Calculated properties

DFT (r2SCAN) run on AgCuZrTe3 (C2/m) finished: electronic band gap at the r2SCAN level without SOC = 0.39 eV
DFT (r2SCAN) run on Na5CuO2Te (P4/mmm) finished: modulus of rigidity = 16.8 GPa, elastic modulus = 43.7 GPa, Poisson ratio (ν) = 0.30, mass density = 3.06 g/cc, bulk modulus −V(∂P/∂V) = 35.6 GPa, universal elastic anisotropy index = 0.62
DFT (r2SCAN) run on Sc2AuGa (P4/mmm) finished: absolute value of eQV_zz/h at the gallium nucleus = 14.5 MHz, highest pure quadrupole resonance frequency of gallium = 7.26 MHz
DFT (r2SCAN) run on NiZnSi (Pnma) finished: reflectance at 450 nm = 48 %, reflectance at 550 nm = 52 %, reflectance at 633 nm = 55 %, reflectance at 650 nm = 55 %
r²SCAN+rVV10 run on La3Sb2Se (P-3m1) finished: volume-normalised absorption cross-section of a small spherical particle in water over 400–700 nm = 11 μm²/μm³, volume-normalised absorption cross-section of a small spherical particle in water over 700–1350 nm = 7.3 μm²/μm³
DFT (r2SCAN) run on BaSrGdNbO6 (P-1) finished: me* (DOS) = 0.81 m_e, electron effective density of states (Nc) at 300 K = 1.8e+19 cm^-3, splitting between the lowest CB and the next like-spin CB = 0.05 eV, exchange splitting between the conduction band minima of the two spin channels = 0.16 eV, hole effective mass mh* = 2.6 m_e, effective hole mass for density of states calculations = 2.5 m_e
hybrid DFT (HSE06) run on SrNiO3 (Pm-3m) finished: calculated band gap Eg = 0.00 eV
DFT (r2SCAN) run on Ca2Ir3GaGe4 (P-4m2) finished: reflectance at 450 nm = 49 %, reflectance at 550 nm = 47 %, reflectance at 633 nm = 60 %, reflectance at 650 nm = 62 %
DFT (r2SCAN) run on K2Eu(CO3)2 (R-3m) finished: electron eff. mass (ab plane) = 0.62 m_e, electron m* (∥ c) = 0.99 m_e
DFT (r2SCAN) run on HfZrZn6 (P-6m2) finished: modulus of rigidity = 30.9 GPa, elastic modulus = 85.2 GPa, Poisson ratio (ν) = 0.38, mass density = 8.68 g/cc, bulk modulus −V(∂P/∂V) = 115 GPa, universal elastic anisotropy index = 2.8
hybrid DFT (HSE06) run on LaCmO2Br2 (P4mm) finished: calculated band gap Eg = 5.32 eV
DFT (r2SCAN) run on CrFe3Rh4 (P4/mmm) finished: density of states at the Fermi energy = 0.58 per eV per atom
DFT (r2SCAN) run on CuScGeSe3 (Cmcm) finished: per-atom electron population of the occupied Cu(3d) states = 9.6, band center ε_3d − E_VBM of occupied Cu states = -3.17 eV, per-atom electron population of the occupied Sc(3d) states = 1.7, per-atom electron population of the occupied Ge(4s) states = 1.9, band center ε_4s − E_VBM of occupied Ge states = -7.63 eV, per-atom electron population of the occupied Ge(4p) states = 1.9
DFT (r2SCAN) run on ScZrMnNi3 (R3m) finished: reflectance at 450 nm = 54 %, reflectance at 550 nm = 58 %, reflectance at 633 nm = 58 %, reflectance at 650 nm = 59 %
DFT (r2SCAN) run on MgCu15Zn4 (P4/mmm) finished: average QTAIM charge of Mg = 1.58 e, average QTAIM charge of Cu = -0.17 e, average QTAIM charge of Zn = 0.23 e
DFT (r2SCAN) run on Mg4Ni (I4/m) finished: ρλ along the worst axis = 15.4 ×10⁻¹⁶ Ω m²